Computed values

NiHfS2Br2 (R-3m) was studied in r2SCAN+rVV10, where its density equals 5.53 g/cm³, its energy above competing phases equals 28 meV/atom and its cohesive energy equals 4.70 eV/atom.
Within r2SCAN, orthorhombic Cs1 Li1 Te3 Th1 (Cmcm) is found to have a density of 5.41 g/cm³, an energy above competing phases of -39 meV/atom and a cohesive energy of 3.96 eV/atom.
tetragonal H1 Li1 Pd1 (P4/mmm) was studied in r2SCAN, where its density equals 6.27 g/cm³, its energy above competing phases equals 17 meV/atom, its cohesive energy equals 3.07 eV/atom and its states at Fermi level equals 0.14 per eV per atom.
tetragonal aluminium tantalate (AlTaO4) (P-421m) was studied in r2SCAN, where its density equals 7.30 g/cm³ and its cohesive energy equals 6.99 eV/atom. As measured, AlTaO4 (alumotantite, Pbcn) has a density of 7.47 g/cm³.